Calculated properties

| Formula | Case | Theory | Remark | ⁷¹Ga quadrupolar coupling constant C_Q [MHz] | Electric field gradient asymmetry parameter |
|---|---|---|---|---|---|
| glassy InGaZnO$_{4}$ | Ga atom (bonded to 4 O; to 5 O without the defect; 2.49 Å from the defect) at an O vacancy holding two H (charge +2; as one H on metal and a hydroxyl; the missing O was bonded to 2 Ga and 1 Zn; nearest metals Ga at 2.0 Å, Zn at 2.1 Å, Ga at 2.5 Å, Ga at 3.1 Å and In at 3.4 Å) | r²SCAN | such values missed their lab check; a learned potential made the glass | 15.5 | 0.49 |